First-principles data

orthorhombic AlPtWNb5 (Pmm2) | HSE06 | theoretical bandgap: 0.00 eV